Calculated properties

| Formula | Space group | System | Theory | Remark | Result |
|---|---|---|---|---|---|
| ruthenium incorporated on aluminum sites at the Σ9 symmetric tilt GB (plane (221), rotation axis [1-10]) in CsCl-type RuAl | - | solute concentration per unit boundary area: 3.75 nm⁻² | PBEsol + Landauer transport | the same calculation in r2SCAN missed its lab check on pure metals' clean boundaries; may not be converged | specific resistance added to the clean boundary's 0.587 fΩ m²; specific resistance 1.41 fΩ m²; mean electron reflection probability 66.0 %; Landauer conductance per area 0.4691 ×10¹⁵ S/m² |
| amorphous InGaZnO4 with 6.9 OH per nm² | - | Si atom (in SiH2; bonded to 2 H, and to 2 O of the surface) of reacted SiH2I2 (split into SiH2 (on O), I (on Zn) and I (on In)), coverage 0.86 per nm² | r2SCAN ΔSCF on r2SCAN+rVV10 geometries | its lab check passed, but had no case like this; one small patch, and a learned potential made the glass; the surface is metastable, as it has a lower form; other products may be lower | core-level Si 2p3/2 binding energy (from the vacuum level of the adsorbate-free surface, calibrated to one measured line) 105.90 eV |
| adsorbate-free Si(001)-(2×1) strained biaxially by +1.5% in the surface plane | - | reaction Ge2H6(g) → GeH3* + GeH3* (dissociative adsorption; the two halves go to facing atoms of two dimer rows) at whichever two nearby dimer atoms give the lowest path (bare Si and bare Si), 2.44 nm² slab cell | r2SCAN+rVV10 | not checked against measurements | adsorption energy before reaction (negative if bound) -0.51 eV; reaction energy (from the separated reactants to the product, at the best site found) -2.61 eV |
| the reaction CH2C(O)CCO* → CHC(O)CCO* + H* on Ir(211) | - | - | harmonic transition-state theory on r2SCAN+rVV10//rev-vdW-DF2 | the same calculation in rev-vdW-DF2 missed its lab check on barriers | log10 of the forward rate constant in s⁻¹ (200 °C) 7.8; log10 of the forward rate constant in s⁻¹ (300 °C) 8.9; log10 of the forward rate constant in s⁻¹ (400 °C) 9.6; log10 of the backward rate constant in s⁻¹ (300 °C, per site at unit coverages) 5.1 |
| t-HfO2:La (P42/nmc) with 6.25% La on the cation sublattice and 1.56% charge-compensating V_O on the O sublattice | - | fully relaxed, single Hf30La2O63 SQS | r2SCAN | not checked against measurements; the tetragonal cell is distorted, and is tetragonal only on average | shortest edge of the pseudocubic cell 5.126 Å; middle edge of the pseudocubic cell 5.137 Å; longest edge of the pseudocubic cell 5.170 Å |
| reaction 1/2 [RhCl(PF3)2]2(g) + 1/2 chd(g) → Rh(s) + 1/2 C6H6(g) + 2 PF3(g) + HCl(g) | - | chd: 1,3-cyclohexadiene | CCSD(T) with measured sublimation enthalpies | - | reaction enthalpy at 298 K 0.82 eV |
| AuCu3-type YSn3 | Pm-3m | - | PBEsol | not checked against measurements | ballistic conductance per area (across the (001) plane) 0.846 ×10¹⁵ S/m²; ballistic conductance per area (across the (110) plane) 0.815 ×10¹⁵ S/m²; ballistic conductance per area (across the (111) plane) 0.810 ×10¹⁵ S/m²; ballistic conductance per area (mean over all planes) 0.827 ×10¹⁵ S/m² |
| amorphous ternary oxide containing indium and gallium in a mole ratio of 3 to 1 | - | defectless | LAK on r2SCAN geometries | such values missed their lab check; a learned potential made the glass | mean size of the quadrupole coupling C_Q of ¹⁷O (mean over 4 quenched samples) 3.32 MHz; mean size of the quadrupole coupling C_Q of ¹⁷O (lowest of 4 quenched samples) 3.18 MHz; mean size of the quadrupole coupling C_Q of ¹⁷O (highest of 4 quenched samples) 3.43 MHz; scatter (1σ) of the mean size of the quadrupole coupling C_Q of ¹⁷O (over 4 quenched samples) 0.12 MHz; mean size of the quadrupole coupling C_Q of ⁷¹Ga (mean over 4 quenched samples) 16.4 MHz; mean size of the quadrupole coupling C_Q of ⁷¹Ga (lowest of 4 quenched samples) 15.3 MHz |
| thermal ALD of TiSi2 on Si-terminated C54-TiSi2(111) using a TiF4/SiCl4/H2 pulse sequence | - | doses: 10 Pa for 2 s then 100 Pa for 10 s then 100 Pa for 10 s, with 5 s purges | a mean-field microkinetic model on r2SCAN+rVV10//rev-vdW-DF2 (worse than guessing on published processes) | this model missed its lab check; some by-products' volatility is assumed; saturation is unsure, as dense layers rebuild the surface; no growth of TiSi2; that may be false, as this functional puts deposition too far uphill; not yet steady | net Si growth per cycle (100 °C) 0.018 atoms/nm²; net Ti growth per cycle (100 °C) 0.019 atoms/nm² |
| MoSi2 | I4/mmm | vanadium atom occupying a silicon lattice site | PBEsol | not checked against measurements | formation energy relative to that of V's most stable site (extreme Mo-rich limit, where a native defect costs no energy) 0.00 eV; formation energy relative to that of V's most stable site (extreme Si-rich limit, where a native defect costs no energy) 6.82 eV; formation energy relative to that of V's most stable site (chemical potentials midway between their two extremes) 2.51 eV |
| (Ca, Hf)-codoped w-AlN with Ca on 16.7% and Hf on 16.7% of cation sites | - | (0001) film, ε_xx = ε_yy = +2%, single SQS cell (Al32Ca8Hf8N48), single ferroelectric domain | r2SCAN+rVV10 | - | clamped-ion piezoelectric constant e33 -0.39 C/m²; internal-strain part of the piezoelectric constant e33 2.63 C/m²; clamped-ion elastic constant C33 352 GPa |
| rocksalt TiC | - | complex of a nitrogen atom occupying a carbon lattice site and a carbon vacancy defect, lowest-energy structure on the migration pathway | PBEsol | a rival form or path lies close; not checked against measurements | lowest principal value of the elastic dipole (positive if it expands the crystal) -1.2 eV; middle principal value of the elastic dipole (positive if it expands the crystal) -0.9 eV; highest principal value of the elastic dipole (positive if it expands the crystal) -0.9 eV |